When the H–F complex (H(i)–F(O)) in low quartz (silica) (charge -1, spin 1/2, about C1 symmetry, nucleus: O with 2 Si at 1.61 to 1.65 Å, 1.65 Å from the atom with the most spin) is calculated with r2SCAN on HSE06 geometries (remark: this charge is never the stable one), the quadrupole coupling eQVzz/h of ¹⁷O is -5.64 MHz and the net spin on the atom (in its Voronoi cell) is 0.014 electrons.

When the gas-phase dissociative electron attachment e⁻ + NiPr → iPr⁻ + N (parent molecule: isopropylnitrene) is calculated with PBE0-D3(BJ)//ωB97X-D3(BJ) (remark: not checked against measurements), the thermochemical threshold energy at 0 K is 3.58 eV.

When the H–H complex (H(i)–H(i)) in ordered Hf0.5Zr0.5O2 in Pc, monoclinic (polar orthorhombic phase, Hf and Zr in alternate (001) planes, charge -1, spin 1/2, about C1 symmetry, nucleus: O with 2 Zr at 2.05 to 2.18 Å, 1 Hf at 2.10 Å and 1 H at 2.25 Å, 2.18 Å from the atom with the most spin) is calculated with r2SCAN on HSE06 geometries (remark: this charge is never the stable one), the quadrupole coupling eQVzz/h of ¹⁷O is 1.51 MHz and the net spin on the atom (in its Voronoi cell) is 0.034 electrons.

When a Ga atom (bonded to 4 O at 1.80 to 1.91 Å) in low-density amorphous InGaZnO4 (5.24 g/cm³) (no defects, quench #5) is calculated with LAK on r2SCAN geometries (remark: such values missed their lab check; a learned potential made the glass), the quadrupole coupling C_Q of ⁷¹Ga is 18.2 MHz.

We ran r²SCAN on cleavage fracture on (100) planes in platinum dialuminide in Fm-3m, cubic (cubic fluorite, opposite faces terminated by Pt and Al respectively, layer spacing 1.47 Å at the cleavage plane) and found that its density of broken bonds is 34.5 per nm² and its longitudinal elastic stiffness along the plane's normal is 191 GPa.

We ran r2SCAN+rVV10 on r2SCAN geometries on ruthenium interstitial in amorphous ZrO2 (charge state 0, averaged over cells) (remark: not checked against measurements; a learned potential made the glass; an electronic state is unsure) and found that its barrier to migrate 10 Å from its lowest site is 2.47 eV.

We ran r2SCAN molecular dynamics on one impact of a neutral 5 eV Cl atom on Si(100)-(2×1), with one F on each dimer atom (incident along the normal, on a line that passes 1.31 Å from Si 2.5 Å below the top and 0.63 Å from Si 3.9 Å below the top, slab at 0 K) (remark: one trajectory, not a mean) and found that its greatest depth of the Cl (below the host's highest atom, negative above it) is 1.27 Å, its closest approach of the projectile to any F atom is 2.25 Å and its closest approach of the projectile to any Si atom is 2.06 Å.

When the reaction Si-C + HF → Si-F + H-C of one molecule with one Si-C bond in amorphous Si-O-C network in which 9% of the atoms are C and none are H (model stoichiometry Si42C10O64) (one representative site: d(Si–C) = 1.89 Å, attacked Si neighbors 3 O + 1 C, leaving C neighbors 4 Si, ∠Si–C–Si = 107°, 114°, 117° from this bond) is calculated with r2SCAN+rVV10 (remark: this method missed its lab check on reaction energies; the glass is a bond-switching model), the reaction energy (from the free gas and the empty glass, negative if favourable) is 0.25 eV.

When tetrakis(dimethylamido)hafnium adsorbed on a full inhibitor layer of acetic acid (bound by AcOH + OH* → C2H3O2* + H2O; 4.1 per nm²), less one molecule per cell, on amorphous TiO2 with 4.1×10¹⁴ OH/cm² (1.46 nm² surface unit cell, gas-phase pressure of 10 Pa) is calculated with transition-state theory on HSE06-D3(BJ)//r2SCAN+rVV10 (remark: not checked against measurements; one patch of a glass that a learned potential made; with estimated vibrations), the log10 of the equilibrium fractional coverage by the intact molecule, ignoring reactions (250 °C) is -8.8.

When ZrO2:Ba (6.25 cat%) in the monoclinic P21/c phase with compensating V_O on 3.12% of sites (coherent with the (001) plane of the polar phase at 0% biaxial strain, in its own most stable orientation, one SQS supercell (Zr30Ba2O62)) is calculated with DFT-LDA (remark: not checked against measurements), the mean static permittivity (at fixed strain) is 19.9, the static permittivity normal to the film (at fixed strain, with its long axis along the film's normal and its twofold axis in the film's plane) is 16.9, the mean optical permittivity is 5.28, the lowest principal static permittivity (at fixed strain) is 16.5, the middle principal static permittivity (at fixed strain) is 21.4 and the highest principal static permittivity (at fixed strain) is 21.7.

We ran LAK on r2SCAN geometries on an O atom (bonded to 3 In and 1 Zn; 3.44 Å from the defect) at interstitial H (charge -1; as a hydroxyl; nearest metals In at 2.5 Å, Zn at 2.6 Å, In at 2.7 Å, In at 2.7 Å and In at 3.0 Å) in amorphous 4:1:1 indium-gallium-zinc oxide (remark: such values missed their lab check; a learned potential made the glass; it may ionize in a larger cell; metals trap two of the electrons, and in HSE06 such forms are almost never as stable as charge +1) and found that its quadrupole coupling C_Q of ¹⁷O is 2.51 MHz.

We ran TASK on a vacant O site near the interface of the Hf0.5Zr0.5O2/SiO2 stack on the (001) face of Si (2.8 Å into the amorphous Hf0.5Zr0.5O2 from interface 3, the second interface of SiO2 with Hf0.5Zr0.5O2, at a site bonded to 1 Hf + 3 Zr) (remark: one site in one model; the defect moves or rebonds away from this site; a lower structure may be missing; the same calculation in HSE06 missed its lab check) and found that its transition level above valence band of Si (+2/0) is 0.47 eV.

We ran scalar-relativistic r2SCAN on an isolated pair of neutral C and Sc atoms (lowest electronic state found, relative to the separate atoms) (remark: not checked against measurements) and found that its interaction energy (0.35 Å apart) is 828.0 eV, its interaction energy (0.4 Å apart) is 597.0 eV, its interaction energy (0.45 Å apart) is 445.3 eV, its interaction energy (0.5 Å apart) is 339.0 eV, its interaction energy (0.6 Å apart) is 196.6 eV and its interaction energy (0.7 Å apart) is 110.2 eV.

We ran HSE06 + one-dimensional multiphonon theory on interstitial O (O(i)) in beta-silicon nitride (spin magnetic moments of 1 and 0 μB in charge states -1 and -2, respectively) (remark: one charge is never the lowest (negative U); the carrier changes its orbital on the way; one vibration describes it poorly; depends on where the coupling is taken; such values missed their lab check badly, and real capture can be far faster) and found that its direct multiphonon capture cross-section at 300 K (electron capture at charge -1) is 5e-23 cm², its direct multiphonon capture cross-section at 150 K (electron capture at charge -1) is 3.1e-24 cm², its direct multiphonon capture cross-section at 450 K (electron capture at charge -1) is 3.1e-22 cm², its direct multiphonon capture coefficient at 300 K (electron capture at charge -1) is 6.9e-16 cm³/s and its activation energy of the capture cross-section near 300 K (electron capture at charge -1) is 0.11 eV.

We ran rev-vdW-DF2 on the reaction 1/2 [IrCl3]2(g) + 3/2 SiH4(g) → Ir(s) + 3/2 SiCl2(g) + 3 H2(g) (remark: this method missed its lab check, putting depositions too far uphill) and found that its electronic reaction energy is -2.21 eV, its reaction free energy with each gas at 1 bar (200 °C) is -3.92 eV, its reaction free energy with each gas at 1 bar (300 °C) is -4.24 eV and its reaction free energy with each gas at 1 bar (400 °C) is -4.56 eV.

When the reaction Ru(CH2CHCH2)(CH2CHCH)(cod)* → Ru(CH2CHCH2)(cod)* + CH2CHCH* on Ru(0001) (cod: 1,5-cyclooctadiene) is calculated with rev-vdW-DF2 (remark: this method puts whole depositions too far uphill), the reaction energy (each species adsorbed separately) is -0.14 eV.

When an ordered monolayer of the phosphonic acid C8H19O3P (R-PO(OH)2 → RPO3* + H2, R = octyl) on clean Au(111) (3.92 molecules per square nanometre, with 2 in the computational cell) is calculated with optB88-vdW on rev-vdW-DF2 geometries (remark: not checked against measurements; without the herringbone reconstruction), the reaction energy per molecule (from the uncoated surface and the gas, negative if favourable) is 0.31 eV.

We ran harmonic transition-state theory on r2SCAN+rVV10//rev-vdW-DF2 on the reaction MoO(OH)Cl2* + H* → MoOCl2* + H2O* on Mo(111) (remark: the same calculation in rev-vdW-DF2 missed its lab check on barriers; the saddle is only one stage's, and another may be higher; DFT didn't follow the whole path) and found that its log10 of the forward rate constant in s⁻¹ (200 °C, per site at unit coverages) is -8.1, its log10 of the forward rate constant in s⁻¹ (300 °C, per site at unit coverages) is -4.4, its log10 of the forward rate constant in s⁻¹ (400 °C, per site at unit coverages) is -1.7 and its log10 of the backward rate constant in s⁻¹ (300 °C, per site at unit coverages) is 5.2.

When the splitting of the silicon model compound Si(OH)3-SiH3 at the Si-Si bond by the OH⁻ anion in water (2 additional explicit water molecules, 1 M etchant, associative mechanism) is calculated with PBE0-D3(BJ)/SMD//B3LYP-D4 (remark: this method missed its lab check), the Gibbs energy of the reactant complex relative to the separated reactants (25 °C) is -27.8 kJ/mol, the Gibbs energy of the first transition state relative to the separated reactants (Si-O forms and H transfer, 25 °C) is 25.0 kJ/mol, the Gibbs energy of the first intermediate relative to the separated reactants (adduct, 25 °C) is 8.2 kJ/mol, the Gibbs energy of the second transition state relative to the separated reactants (Si-Si breaks, 25 °C) is 8.6 kJ/mol, the Gibbs energy of the second intermediate relative to the separated reactants (with the bond broken and a new group on the center, 25 °C) is -28.1 kJ/mol and the Gibbs energy of the third transition state relative to the separated reactants (H transfer, 25 °C) is -26.5 kJ/mol.

When [Mo(OH)(H2O)5]²⁺ in aqueous solution (octahedral structure, 2S + 1 = 4) is calculated with ωB97M-V/SMD//B3LYP-D4 with no outer waters, the Wiberg bond order from Mo to hydroxide is 0.71, the lowest Wiberg bond order from Mo to water is 0.27 and the highest Wiberg bond order from Mo to water is 0.35.

We ran optB88-vdW//rev-vdW-DF2 on the reaction SiFN(CH3)2* → N(CH3)2* + SiF* on Ni/Si-terminated NiSi(111) (remark: not checked against measurements; the surface itself rearranges) and found that its reaction energy (each species adsorbed separately) is -0.20 eV.

When a single gas-phase pair of neutral Co and Ba atoms (lowest-energy spin-unrestricted solution found) is calculated with scalar-relativistic Hartree-Fock (remark: unlike r2SCAN's), the net number of unpaired spins (0.45 Å apart) is 3 and the net number of unpaired spins (2 Å apart) is 3.

When the N–H complex (N(i)–H(i)) in 2H-aluminum nitride (charge 0, C1 symmetry, local vibrational mode: the highest of 4, mainly a stretch of N-H) is calculated with r²SCAN, the isotope shift of the harmonic wavenumber (D in place of the defect's H) is -890.8 cm-1, the harmonic H/D wavenumber ratio (D in place of the defect's H) is 1.371 and the isotope shift of the harmonic wavenumber (¹⁵N in place of ¹⁴N at the defect's N) is -6.8 cm-1.

When rock salt Al0.83Sc0.17N with compensating vacancies on 2.08% of the cation sites and compensating vacancies on 2.08% of the N sites (stress-free, Al39Sc8N47 SQS supercell, one configuration) is calculated with HSE06 on r2SCAN+rVV10 geometries (remark: the same calculation in r2SCAN+rVV10 missed its lab check), the energy relative to the wurtzite phase is 154.5 meV per formula unit.